Compound, Symmetry, Case, Method, Remark, Result
lanthanum lead carbide La3PbC, No. 166, "Al incorporated on the Pb sublattice, site fraction 1/7", HSE06, doubtful: it includes the strain energy of another functional's geometry, ΔE_sub 1.2 eV
Fe3In4, C2/m, -, PBEsol, -, atomic volume 17 Å³ per atom
Mg4Pd3 intermetallic, No. 148, "neutral missing Mg atom (next to 7 Mg and 7 Pd), 28-atom simulation cell", PBEsol, doubtful: a label or description may not fit the structure that was computed, density of states N(E) averaged over approximately EF ± 0.4 eV 0.396 states/eV per atom
stannous bromide, No. 176, "neutral antisite Sn on the Br sublattice (2-fold site), 36-atom supercell, Sn-rich conditions", HSE06, doubtful: it includes the strain energy of another functional's geometry, ΔEf 2.2 eV
TiPtSe3Te, No. 156, -, r2SCAN+D3(BJ), -, lattice parameter a 3.727 Å; length of lattice vector c 11.46 Å
AlB2-type niobium diboride, No. 191, "Ga incorporated on the Nb sublattice, with 4.17% gallium", HSE06, -, density of states N(E) averaged over approximately EF ± 0.4 eV 0.285 states/eV per atom
lanthanum silver copper germanide LaAgCuGe2, No. 119, "(100) facet, d_slab = 4.3 Å", r2SCAN, -, density of states N(E) averaged over approximately EF ± 0.2 eV 0.425 states/eV per atom
FeRhPd intermetallic, No. 129, "(100) facet, d_slab = 4.0 Å", r2SCAN, -, density of states N(E) averaged over approximately EF ± 0.2 eV 0.904 states/eV per atom; spin polarization ratio near the Fermi energy -40.93 %; maximum site-projected spin moment 3.390 μ_B
6H-BaRuO3, P63/mmc, "As substituting for O (site 1 of 2), 1 in 18", r2SCAN, -, lattice parameter a 5.770 Å; length of lattice vector c 14.34 Å; average nearest-neighbor distance at the 2-coordinate dopant site 2.330 Å; volumetric strain based on volume per atom 4.186 %
niobium telluride Nb2Te, No. 129, "neutral missing Nb atom (13-fold site), 24-atom supercell, Te-rich conditions", SevenNet-l3i5 (machine-learned potential), doubtful: it includes the strain energy of another functional's geometry, ΔEf 0.8 eV
SnGe2Si3N8, Imm2, "O substituting for N (next to 2 Ge and 2 Si), 1 in 16", r2SCAN, -, ΔE_sub -0.5 eV
CaLa4Te5, I4/mmm, "neutral La-on-Te antisite (next to 4 Ca and 2 La), 50-atom cell", HSE06, -, density of states N(E) averaged over approximately EF ± 0.4 eV 0.482 states/eV per atom
Y5AgIn4 intermetallic, No. 123, -, vdW-DF3-opt2, -, density of states N(E) averaged over approximately EF ± 0.4 eV 0.742 states/eV per atom
Pd3Ni intermetallic, No. 194, -, r2SCAN-L, -, density of states N(E) averaged over approximately EF ± 0.2 eV 1.839 states/eV per atom; spin polarization ratio near the Fermi energy -73.89 %; maximum site-projected spin moment 0.945 μ_B
SrFeSn3 intermetallic, No. 42, -, LDA, -, density of states N(E) averaged over approximately EF ± 0.4 eV 0.727 states/eV per atom; spin polarization ratio near the Fermi energy -28.33 %; maximum site-projected spin moment 1.053 μ_B
La6Ag2Zn intermetallic, No. 164, -, r2SCAN, -, formation enthalpy -0.1 eV atom⁻¹
magnesium cadmium chloride MgCd2Cl6, No. 12, "2D slab, 2 layers thick", rVV10, -, CBM depth below vacuum 4.4 eV
hafnium copper silicide Hf3Cu4Si4, No. 12, "In incorporated on the Si sublattice (3-fold site), site fraction 1/12", HSE06, -, ΔE_sub 1.6 eV
Zr2VTe6, -, "neutral Te vacancy (next to 3 Zr) in a sheet, 27-atom cell", HISS, -, maximum site-projected spin moment 2.040 μ_B
Re4Al11, P-1, "neutral C interstitial, 30-atom cell, Re-rich", r2SCAN+D3(BJ)+SOC, doubtful: it includes the strain energy of another functional's geometry, ΔEf 1.4 eV
hafnium titanium carbide Hf2Ti3C4, No. 12, "B incorporated on the C sublattice (next to 1 Hf and 5 Ti), site fraction 1/12", r2SCAN, -, lattice parameter a 10.36 Å; b-axis length 3.158 Å; length of lattice vector c 7.713 Å; average nearest-neighbor distance at the 6-coordinate dopant site 2.234 Å; volumetric strain based on volume per atom 0.909 %
sodium silver chloride Na2AgCl3, No. 139, -, PET-MAD-S 1.6 (machine-learned potential), -, compression modulus 35 GPa
hafnium germanate, No. 15, "Ta incorporated on the Hf sublattice, site fraction 1/4", PBEsol, doubtful: it relaxed to a cell whose proportions differ from the given one's by over 8%, computed width of the largest electronic gap close to EF 3.499 eV; computed HOMO-LUMO energy gap ΔEHL 0.142 eV
Ta2V3Ni intermetallic, No. 166, "neutral antisite Ta on the vanadium sublattice, 24 atoms per supercell, pure elements as reference", MACE-MPA-0 (machine-learned potential), -, ΔEf 0.6 eV